- amorphous In-Ga-O with In:Ga = 1:2, In atom (with a share of the trapped electrons; neighbours O at 2.12, 2.14, 2.20 and 2.27 Å; nearest metal In at 2.78 Å; 6.19 Å from the defect) at interstitial H (charge -1; as a hydroxyl; nearest metals Ga at 2.3 Å, Ga at 2.5 Å, Ga at 2.5 Å, Ga at 2.6 Å and In at 3.0 Å): HSE06 on r2SCAN geometries (remark: such values missed their lab check, which had only other elements; a learned potential made the glass; metals trap two of the electrons, and in HSE06 such forms are almost never as stable as charge +1; includes a lasting rearrangement of the glass) quadrupole coupling C_Q of ¹¹⁵In -277 MHz, field-gradient asymmetry η 0.61
- amorphous In-Zn-O with In:Zn = 1:5, In atom (bonded to 5 O; to 6 O without the defect; 2.39 Å from the defect) at an O vacancy holding one H (charge +1; as H on metal; the missing O was bonded to 2 In and 2 Zn; nearest metals Zn at 2.0 Å, In at 2.2 Å, Zn at 2.3 Å, In at 2.4 Å and In at 2.8 Å): LAK on r2SCAN geometries (remark: such values missed their lab check, which had only other elements; a learned potential made the glass) quadrupole coupling C_Q of ¹¹⁵In 159 MHz
- a-InGaZnO (In:Ga:Zn = 2:1:2), In atom (bonded to 5 O; 3.11 Å from the defect) at interstitial H (charge +1; as a hydroxyl; nearest metals Zn at 2.5 Å, In at 2.6 Å, In at 2.7 Å, Zn at 2.9 Å and In at 3.1 Å): r2SCAN meta-GGA (remark: such values missed their lab check, which had only other elements; a learned potential made the glass) quadrupole coupling C_Q of ¹¹⁵In 156 MHz, field-gradient asymmetry η 0.51
- a-InGaZnO (In:Ga:Zn = 3:1:1), In atom (bonded to 6 O; 2.91 Å from the defect) (the higher in coupling of 2 such) at interstitial H (charge +1; as a hydroxyl; nearest metals Ga at 2.4 Å, In at 2.6 Å, Ga at 2.6 Å, In at 2.9 Å and In at 2.9 Å): LAK on r2SCAN geometries (remark: such values missed their lab check, which had only other elements; a learned potential made the glass) quadrupole coupling C_Q of ¹¹⁵In -187 MHz
- amorphous In-Zn-O with In:Zn = 1:1, In atom (bonded to 5 O at 2.06 to 2.17 Å), defect-free, melt-quenched sample 7: LAK on r2SCAN geometries (remark: such values missed their lab check, which had only other elements; a learned potential made the glass) quadrupole coupling C_Q of ¹¹⁵In -229 MHz
- amorphous In-Ga-Zn oxide (In:Ga:Zn = 1:1:2), In atom (bonded to 6 O at 2.10 to 2.54 Å), defect-free, quenched sample 7: LAK on r2SCAN geometries (remark: such values missed their lab check, which had only other elements; a learned potential made the glass) quadrupole coupling C_Q of ¹¹⁵In -244 MHz
- amorphous In2O3, In atom (bonded to 6 O at 2.03 to 2.60 Å), defect-free, quenched sample 5: r2SCAN with semicore states (remark: such values missed their lab check, which had only other elements; a learned potential made the glass) quadrupole coupling C_Q of ¹¹⁵In -365 MHz
- amorphous In-Zn oxide (In:Zn = 5:1), In atom (bonded to 6 O; 2.61 Å from the defect) at interstitial H (charge +1; as a hydroxyl; nearest metals In at 2.6 Å, In at 2.7 Å, In at 2.8 Å, In at 2.9 Å and In at 3.0 Å): HSE06 on r2SCAN geometries (remark: such values missed their lab check, which had only other elements; a learned potential made the glass) quadrupole coupling C_Q of ¹¹⁵In 256 MHz
- a-InGaZnO (In:Ga:Zn = 3:2:1), In atom (bonded to 5 O; 3.52 Å from the defect) at interstitial H (charge +1; as a hydroxyl; nearest metals In at 2.5 Å, In at 2.5 Å, In at 2.6 Å, In at 3.1 Å and Ga at 3.3 Å): r2SCAN meta-GGA (remark: such values missed their lab check, which had only other elements; a learned potential made the glass) quadrupole coupling C_Q of ¹¹⁵In -289 MHz, field-gradient asymmetry η 0.82
- amorphous In-Ga-O with In:Ga = 2:1, In atom (bonded to 5 O; to 6 O without the defect; 2.58 Å from the defect) at an O vacancy holding one H (charge -1; as H on metal; the missing O was bonded to 4 In; nearest metals In at 2.0 Å, In at 2.2 Å, In at 2.4 Å, In at 2.6 Å and Ga at 3.4 Å): LAK on r2SCAN geometries (remark: such values missed their lab check, which had only other elements; a learned potential made the glass; it may ionize in a larger cell; metals trap two of the electrons, and in HSE06 such forms are almost never as stable as charge +1; includes a lasting rearrangement of the glass) quadrupole coupling C_Q of ¹¹⁵In 331 MHz
- amorphous InGaZnO4 (cooled at 3 K/ps), In atom (bonded to 4 O and 1 H; to 5 O without the defect; 1.94 Å from the defect) at interstitial H (charge -1; as H on metal; nearest metals Ga at 1.8 Å, In at 1.9 Å, Ga at 2.6 Å, In at 2.8 Å and Zn at 3.5 Å): r2SCAN meta-GGA (remark: such values missed their lab check, which had only other elements; a learned potential made the glass; usually not the lowest form at this charge; includes a lasting rearrangement of the glass) quadrupole coupling C_Q of ¹¹⁵In 218 MHz, field-gradient asymmetry η 0.76
- amorphous In-Zn-O with In:Zn = 1:3, In atom (bonded to 5 O; to 6 O without the defect; 2.65 Å from the defect) at an O vacancy holding two H (charge +2; as one H on metal and a hydroxyl; the missing O was bonded to 3 In and 1 Zn; nearest metals Zn at 1.7 Å, In at 2.0 Å, In at 2.6 Å, In at 3.0 Å and In at 3.6 Å): r2SCAN meta-GGA (remark: such values missed their lab check, which had only other elements; a learned potential made the glass; the sign means little, as η is near 1) quadrupole coupling C_Q of ¹¹⁵In 191 MHz, field-gradient asymmetry η 0.90
- amorphous In-Zn-O with In:Zn = 2:1, In atom (bonded to 5 O; 3.92 Å from the defect) at interstitial H (charge -1; as H on metal; nearest metals In at 1.9 Å, In at 2.0 Å, In at 2.2 Å, In at 3.0 Å and Zn at 3.3 Å): HSE06 on r2SCAN geometries (remark: such values missed their lab check, which had only other elements; a learned potential made the glass; usually not the lowest form at this charge; includes a lasting rearrangement of the glass) quadrupole coupling C_Q of ¹¹⁵In 193 MHz
- amorphous In-Ga oxide (In:Ga = 3:1), In atom (bonded to 6 O; 2.74 Å from the defect) at interstitial H (charge -1; as H on metal; nearest metals In at 1.8 Å, Ga at 2.1 Å, In at 2.7 Å, In at 2.9 Å and In at 3.3 Å): r2SCAN meta-GGA (remark: such values missed their lab check, which had only other elements; a learned potential made the glass; usually not the lowest form at this charge) quadrupole coupling C_Q of ¹¹⁵In 312 MHz, field-gradient asymmetry η 0.59
- a-InGaZnO (In:Ga:Zn = 10:1:1), In atom (bonded to 5 O; 3.85 Å from the defect) at interstitial H (charge -1; as H on metal; nearest metals In at 1.7 Å, In at 2.0 Å, In at 3.1 Å, In at 3.5 Å and Ga at 3.7 Å): r2SCAN meta-GGA (remark: such values missed their lab check, which had only other elements; a learned potential made the glass; usually not the lowest form at this charge) quadrupole coupling C_Q of ¹¹⁵In -145 MHz, field-gradient asymmetry η 0.57
- a-InGaZnO (In:Ga:Zn = 2:1:3), In atom (bonded to 5 O and 1 H; to 6 O without the defect; 1.96 Å from the defect) at an O vacancy holding one H (charge +1; as H on metal; the missing O was bonded to 1 In, 1 Ga and 1 Zn; nearest metals Zn at 1.9 Å, In at 2.2 Å, In at 3.0 Å, Zn at 3.1 Å and Zn at 3.1 Å): HSE06 on r2SCAN geometries (remark: such values missed their lab check, which had only other elements; a learned potential made the glass; includes a lasting rearrangement of the glass) quadrupole coupling C_Q of ¹¹⁵In -278 MHz
- a-InGaZnO (In:Ga:Zn = 5:1:6), In atom (bonded to 5 O at 2.08 to 2.34 Å), defect-free, melt-quenched sample 7: LAK on r2SCAN geometries (remark: such values missed their lab check, which had only other elements; a learned potential made the glass) quadrupole coupling C_Q of ¹¹⁵In 243 MHz
- amorphous In-Ga oxide (In:Ga = 1:1), In atom (bonded to 4 O; 3.42 Å from the defect) at an O vacancy holding one H (charge +1; as H on metal; the missing O was bonded to 1 In and 2 Ga; nearest metals Ga at 1.9 Å, In at 2.3 Å, Ga at 2.8 Å, In at 3.5 Å and In at 3.6 Å): HSE06 on r2SCAN geometries (remark: such values missed their lab check, which had only other elements; a learned potential made the glass) quadrupole coupling C_Q of ¹¹⁵In 370 MHz
- amorphous In-Ga-Zn oxide (In:Ga:Zn = 5:1:3), In atom (neighbours O at 2.14, 2.14, 2.14, 2.26, 2.33 and 2.45 Å; nearest metal Zn at 3.06 Å; 2.08 Å from the defect) at an O vacancy (charge +2; the missing O was bonded to 2 In and 2 Zn; nearest metals In at 2.1 Å, Zn at 2.4 Å, In at 2.5 Å, Zn at 2.7 Å and Zn at 2.9 Å): r2SCAN meta-GGA (remark: such values missed their lab check, which had only other elements; a learned potential made the glass; includes a lasting rearrangement of the glass) quadrupole coupling C_Q of ¹¹⁵In -223 MHz, field-gradient asymmetry η 0.61
- a-InGaZnO (In:Ga:Zn = 2:3:1), In atom (bonded to 6 O at 2.11 to 2.40 Å), defect-free, melt-quenched sample 6: r2SCAN with semicore states (remark: such values missed their lab check, which had only other elements; a learned potential made the glass) quadrupole coupling C_Q of ¹¹⁵In 70 MHz
- a-InGaZnO (In:Ga:Zn = 1:4:1), In atom (bonded to 5 O and 1 H; to 5 O without the defect; 2.10 Å from the defect) at interstitial H (charge -1; as H on metal; nearest metals In at 1.9 Å, In at 2.1 Å, Ga at 2.8 Å, In at 3.0 Å and Ga at 3.0 Å): r2SCAN meta-GGA (remark: such values missed their lab check, which had only other elements; a learned potential made the glass; usually not the lowest form at this charge) quadrupole coupling C_Q of ¹¹⁵In 120 MHz, field-gradient asymmetry η 0.20
- a-InGaZnO (In:Ga:Zn = 4:1:1), In atom (bonded to 6 O; 3.73 Å from the defect) at an O vacancy with one H 3.5 Å away (charge -1; as H on metal; the missing O was bonded to 2 In and 1 Ga; the metals nearest to the vacant site are In at 1.7 Å, In at 1.8 Å, In at 2.1 Å, In at 3.0 Å and In at 3.6 Å): LAK on r2SCAN geometries (remark: such values missed their lab check, which had only other elements; a learned potential made the glass; it may ionize in a larger cell; metals trap two of the electrons, and in HSE06 such forms are almost never as stable as charge +1) quadrupole coupling C_Q of ¹¹⁵In -132 MHz
- amorphous In-Zn oxide (In:Zn = 1:2), In atom (neighbours O at 2.02, 2.06, 2.11, 2.25 and 2.27 Å; nearest metal Zn at 3.14 Å; 2.31 Å from the defect) at an O vacancy (charge +2; the missing O was bonded to 2 In and 2 Zn; nearest metals Zn at 1.7 Å, In at 2.2 Å, In at 2.3 Å, Zn at 2.9 Å and Zn at 3.2 Å): LAK on r2SCAN geometries (remark: such values missed their lab check, which had only other elements; a learned potential made the glass) quadrupole coupling C_Q of ¹¹⁵In 183 MHz, field-gradient asymmetry η 0.31
- a-InGaZnO (In:Ga:Zn = 4:2:3), In atom (bonded to 5 O; 2.65 Å from the defect) at an O vacancy holding one H (charge -1; as H on metal; the missing O was bonded to 1 In, 1 Ga and 2 Zn; nearest metals Zn at 1.6 Å, Ga at 1.7 Å, Zn at 2.0 Å, In at 2.6 Å and Zn at 3.2 Å): LAK on r2SCAN geometries (remark: such values missed their lab check, which had only other elements; a learned potential made the glass; it may ionize in a larger cell; metals trap two of the electrons, and in HSE06 such forms are almost never as stable as charge +1) quadrupole coupling C_Q of ¹¹⁵In 190 MHz